* ordered Sc$_{0.4}$In$_{0.2}$Al$_{0.4}$N (space group C2/m), (100) surface, 8.8 Å thick film: DFT (LDA) ionisation energy 4.27 eV
* ordered W$_{0.5}$Mo$_{0.5}$Te$_{2}$ (space group P-6m2), P incorporated on the Te sublattice (next to 3 W), site fraction 1/16: HSEsol theoretical HOMO-LUMO gap 0.000 eV
* Bi$_{3}$SbTe$_{6}$ (space group Cm), isolated sheet, 2L: r2SCAN+rVV10 theoretical E$_{g}$^dir 0.790 eV
* NaNbO$_{2}$ (space group P6$_{3}$/mmc), (11-20) surface, 4.5 Å thick film: DFT-PBE workfunction 2.73 eV
* Rh2O3(II)-type indium(III) oxide, (010) surface, 5.5 Å thick film: r2SCAN+D3(BJ)-ATM surface formation energy 1.65 J/m²
* rock-salt germanium telluride, (100) surface, 18.0 Å thick film: PBE+rVV10L EA 3.81 eV; vs experimental value: GeTe (R3m): electron affinity 4.2 eV (2e+20 carriers per cm³, from Al-Al2O3-GeTe junction, tunnelling)
* MgVSbO$_{6}$ (space group Cm): DFT-PBEsol formation enthalpy -2.03 eV/atom
* ordered Mg$_{0.5}$Cd$_{0.5}$S$_{0.5}$Se$_{0.5}$ (space group Pmm2), neutral S-on-Se antisite defect, pure-element reservoirs, 32-atom supercell: DFT-PBEsol E$_{form}$ -0.29 eV
* PbHg$_{2}$Zn$_{3}$Se$_{6}$ (space group Cm): DFT-PBE mean atomic volume 27.8 Å³/atom
* 2H-NbS2 (space group P63/mmc), sheet, 1 layer: DFT-r2SCAN workfunction 6.18 eV
* Mg$_{5}$Ge (space group R32): DFT-PBE (remark: doubtful) electronic DOS in a window of about ±0.4 eV centered on the Fermi energy 0.470 states/eV per atom
* ordered InSe$_{0.5}$S$_{0.5}$ (space group R3m), isolated sheet, layer count 1: PBE+D3(BJ) energy of cleavage 0.30 J/m²
* ordered AuGa$_{1.75}$Al$_{0.25}$ (space group Amm2), neutral Ga vacancy (site 2 of 5), simulation box of 24 atoms: DFT-PBEsol avg. 1NN radial relaxation around the defect (+ outward, − inward) 0.005 Å, largest displacement of a host atom 0.109 Å
* PtNi$_{2}$CuAl$_{6}$ (space group P3m1), Si incorporated on the Al sublattice (next to 6 Ni), site fraction 1/18: r2SCAN+rVV10 electronic DOS in a window of about ±0.4 eV centered on the Fermi energy 0.196 states/eV per atom
* NiClI (space group R3m), isolated sheet, layer count 1: r2SCAN+rVV10 net magnetic moment μ 0.67 Bohr magnetons per atom
* 3R-tantalum disulfide, isolated sheet, 3L: DFT-PBE electronic DOS in a window of about ±0.2 eV centered on the Fermi energy 0.726 states/eV per atom